Calculated properties

rhombohedral La2CF in #166 was studied in r2SCAN, where its perceptual lightness L* equals 54, its CIELAB red-green coordinate a* equals -3, its CIE 1976 b* coordinate equals -2 and its chroma in the CIE L*a*b* colour space equals 4.
Within r2SCAN, PtCuSi in Pnma is found to have a perceptual lightness L* of 76, a CIELAB red-green coordinate a* of 2, a CIE 1976 b* coordinate of 2 and a chroma in the CIE L*a*b* colour space of 2.
orthorhombic In4Zn2Mg5 in #55 was studied in r2SCAN, where its perceptual lightness L* equals 92, its CIELAB red-green coordinate a* equals 2, its CIE 1976 b* coordinate equals -1 and its chroma in the CIE L*a*b* colour space equals 3.
orthorhombic Bi3Sr2 in #52 was studied in r2SCAN+rVV10, where its perceptual lightness L* equals 73, its CIELAB red-green coordinate a* equals 3, its CIE 1976 b* coordinate equals 4 and its chroma in the CIE L*a*b* colour space equals 5.
Within r2SCAN, orthorhombic Sn3CaBa in #64 is found to have a perceptual lightness L* of 77, a CIELAB red-green coordinate a* of -1, a CIE 1976 b* coordinate of 1 and a chroma in the CIE L*a*b* colour space of 1.
PtIrSe4 in P2/m was studied in r2SCAN+rVV10, where its perceptual lightness L* equals 73, its CIELAB red-green coordinate a* equals 0.00, its CIE 1976 b* coordinate equals -1 and its chroma in the CIE L*a*b* colour space equals 1.
Sr2Pd3Cu in R-3m was studied in r2SCAN, where its perceptual lightness L* equals 79, its CIELAB red-green coordinate a* equals -3, its CIE 1976 b* coordinate equals 6 and its chroma in the CIE L*a*b* colour space equals 6.
Within r2SCAN, tetragonal GaMn in #141 is found to have a perceptual lightness L* of 79, a CIELAB red-green coordinate a* of 1, a CIE 1976 b* coordinate of 5 and a chroma in the CIE L*a*b* colour space of 5.
Within r2SCAN, ScNb2Pt9 in P4/mmm is found to have a perceptual lightness L* of 81, a CIELAB red-green coordinate a* of 0.00, a CIE 1976 b* coordinate of -2 and a chroma in the CIE L*a*b* colour space of 2.
Within r2SCAN, orthorhombic Ag6LaSr5 in #71 is found to have a perceptual lightness L* of 69, a CIELAB red-green coordinate a* of 6, a CIE 1976 b* coordinate of -6 and a chroma in the CIE L*a*b* colour space of 8.
Within r2SCAN, orthorhombic RuSbTe in #31 is found to have a perceptual lightness L* of 72, a CIELAB red-green coordinate a* of -1, a CIE 1976 b* coordinate of -5 and a chroma in the CIE L*a*b* colour space of 5.
tetragonal Ga9AgMg2 in #123 was studied in r2SCAN, where its perceptual lightness L* equals 94, its CIELAB red-green coordinate a* equals 2, its CIE 1976 b* coordinate equals 1 and its chroma in the CIE L*a*b* colour space equals 2.
Within r2SCAN, cubic Sc4Ge3 in #220 is found to have a perceptual lightness L* of 75, a CIELAB red-green coordinate a* of -2, a CIE 1976 b* coordinate of 5 and a chroma in the CIE L*a*b* colour space of 5.
Within r2SCAN, tetragonal HgPt5P in #123 is found to have a perceptual lightness L* of 83, a CIELAB red-green coordinate a* of -3, a CIE 1976 b* coordinate of 5 and a chroma in the CIE L*a*b* colour space of 6.
Mg6Rh5In in Immm was studied in r2SCAN, where its perceptual lightness L* equals 84, its CIELAB red-green coordinate a* equals -2, its CIE 1976 b* coordinate equals 9 and its chroma in the CIE L*a*b* colour space equals 9.
Within r2SCAN, monoclinic Ga2Au8Ca in #12 is found to have a perceptual lightness L* of 88, a CIELAB red-green coordinate a* of -1, a CIE 1976 b* coordinate of 2 and a chroma in the CIE L*a*b* colour space of 2.
Within r2SCAN, hexagonal Ga3Y in #194 is found to have a perceptual lightness L* of 86, a CIELAB red-green coordinate a* of -1, a CIE 1976 b* coordinate of 1 and a chroma in the CIE L*a*b* colour space of 1.
cubic RhCo4Ti in #216 was studied in r2SCAN, where its perceptual lightness L* equals 80, its CIELAB red-green coordinate a* equals 5, its CIE 1976 b* coordinate equals 1 and its chroma in the CIE L*a*b* colour space equals 6.
tetragonal InMg3Ba4 in #123 was studied in r2SCAN, where its perceptual lightness L* equals 79, its CIELAB red-green coordinate a* equals -1, its CIE 1976 b* coordinate equals 2 and its chroma in the CIE L*a*b* colour space equals 3.
orthorhombic Mo6W5Sc in #71 was studied in r2SCAN, where its perceptual lightness L* equals 79, its CIELAB red-green coordinate a* equals 2, its CIE 1976 b* coordinate equals 1 and its chroma in the CIE L*a*b* colour space equals 2.
Within r2SCAN+rVV10, monoclinic V2PdSe6 in #12 is found to have a perceptual lightness L* of 71, a CIELAB red-green coordinate a* of 1, a CIE 1976 b* coordinate of -1 and a chroma in the CIE L*a*b* colour space of 2.
monoclinic Pd6Sr2Sb in #12 was studied in r2SCAN, where its perceptual lightness L* equals 76, its CIELAB red-green coordinate a* equals 4, its CIE 1976 b* coordinate equals 3 and its chroma in the CIE L*a*b* colour space equals 5.
La6Sb2TeS3 in C2/m was studied in r2SCAN+rVV10, where its perceptual lightness L* equals 58, its CIELAB red-green coordinate a* equals -3, its CIE 1976 b* coordinate equals -7 and its chroma in the CIE L*a*b* colour space equals 7.
rhombohedral Ir6Ta7 in #166 was studied in r2SCAN, where its perceptual lightness L* equals 79, its CIELAB red-green coordinate a* equals 0.00, its CIE 1976 b* coordinate equals 1 and its chroma in the CIE L*a*b* colour space equals 1.